DFT results

* half-Heusler TaIrGe: PBEsol on HSE06 bands + SOC directionally averaged electron mobility at 300 K 527.2 cm² V⁻¹ s⁻¹, hole mobility μh at 300 K (averaged over directions) 107.8 cm² V⁻¹ s⁻¹
* BN (F-43m), +4.5% shear deformation between [110] and [001]: PBEsol on HSE06 bands + SOC directionally averaged electron mobility at 300 K 1076 cm² V⁻¹ s⁻¹, hole mobility μh at 300 K (averaged over directions) 515.1 cm² V⁻¹ s⁻¹; vs experimental value: BN (cubic, F-43m): hole mobility 500 cm²/(V s) (5e+18 carriers per cm³, Hall mobility, p-type); unstrained BN (cubic, F-43m): electron mobility 200 cm²/(V s) (300 K)
* SnGeSi4 (I-4m2), (001) in-plane biaxial strain of -1.5%: PBEsol on HSE06 bands + SOC (remark: doubtful) directionally averaged electron mobility at 300 K 1241 cm² V⁻¹ s⁻¹, μn (∥ strain plane, avg., 300 K) 1038 cm² V⁻¹ s⁻¹, μn (300 K, normal to strain plane) 1646 cm² V⁻¹ s⁻¹, hole mobility μh at 300 K (averaged over directions) 6608 cm² V⁻¹ s⁻¹, average μh in the strain plane at 300 K 6840 cm² V⁻¹ s⁻¹, hole mobility μ⊥ at 300 K (perpendicular to the strain plane) 6143 cm² V⁻¹ s⁻¹
* ZnAlAsSe (R3m), -1.5% biaxial strain in the (0001) plane: PBEsol on HSE06 bands + SOC (remark: doubtful) directionally averaged electron mobility at 300 K 1072 cm² V⁻¹ s⁻¹, μn (∥ strain plane, avg., 300 K) 994.3 cm² V⁻¹ s⁻¹, μn (300 K, normal to strain plane) 1227 cm² V⁻¹ s⁻¹, hole mobility μh at 300 K (averaged over directions) 171.8 cm² V⁻¹ s⁻¹, average μh in the strain plane at 300 K 229.4 cm² V⁻¹ s⁻¹, hole mobility μ⊥ at 300 K (perpendicular to the strain plane) 56.67 cm² V⁻¹ s⁻¹